* antipolar o-ZrO2 (Pbca) with 6.25% Y cation substitution compensated by 1.56% vacancies on the O sublattice, in-plane cell vectors of the polar phase's (111) plane scaled by -1% biaxial strain, own orientation of lowest energy, one special quasi-random Zr30Y2O63 cell: r²SCAN+rVV10 mean Bader charge of Y 2.23 e, mean Bader charge of Zr 2.69 e, mean Bader charge of O -1.35 e